First-principles data

PdAs2S4 [P21/c] by r²SCAN+rVV10 => E_f -0.22 eV atom⁻¹
NaSrAs [P4/nmm] by the relaxation of a second structure type (r²SCAN) => ΔEg^DFT (initial phase → half-Heusler) 0.48 eV, ΔV/V_initial (initial phase → half-Heusler) 13.5 %
MgNiFeSnSe4 [Pm] by r²SCAN+rVV10 => E_f -0.59 eV atom⁻¹
Fe3Cu5 [C2/m] by r²SCAN => volumetric mass density 8.67 g/cm3, ΔE vs. competing phases 22 meV/atom, energy of cohesion 4.16 eV atom⁻¹, DOS at EF 0.43 per eV per atom
Mg2CoSe3 [Imm2] by r²SCAN+rVV10 => maximum local magnetic moment 2.22 μB, saturation magnetization 0.00 T, FM stabilisation energy against the most favourable competing order -195 meV per magnetic atom
romarchite (tin monoxide), non-spin-polarized by r²SCAN => volumetric mass density 6.25 g/cm3, energy of cohesion 4.41 eV atom⁻¹; vs lab value: SnO (P4/nmm): cohesive energy = 837.1 kJ/mol (standard enthalpy of atomisation at 298 K); SnO (black tetragonal, P4/nmm): density = 6.32 g/cm³
Al6TeO12 [R-3] by HSE => E_f -2.66 eV atom⁻¹
MnP2O7 [Pa-3] by r²SCAN+U => maximum local magnetic moment 2.53 μB, saturation magnetization 0.29 T, FM stabilisation energy against the most favourable competing order 3 meV per magnetic atom
Al4TaNb3O16 [Pm] by r²SCAN => E_f -3.12 eV atom⁻¹
LuAl3O6 [Pna21] by r²SCAN => E_f -3.35 eV atom⁻¹
Cu2TiO5 [Imma] by r²SCAN => mean atomic volume 12.1 A^3/atom
NbRuIn2Sn3 [P-421m], non-spin-polarized by r²SCAN => E_f -0.01 eV atom⁻¹
CoRu3 [P-6m2] by r²SCAN => E_f 0.11 eV atom⁻¹
CrNi2Ga2 [P2/m] by r²SCAN (remark: the magnetic order is undecided) => maximum local magnetic moment 2.46 μB, saturation magnetization 0.06 T, absolute DOS spin polarization at EF 2 %
molybdenum(III) oxide (Mo2O3) [R-3c], double counting: following, bands: r2scan, kelvin: 600 by r²SCAN+DMFT at 600 K, paramagnetic => PM-state E_gap (DMFT) 0.0 eV, DFT+DMFT mass enhancement factor 1.13
MnFe2IrO6 [Ibca] by r²SCAN+U => volumetric mass density 7.04 g/cm3, ΔE vs. competing phases 139 meV/atom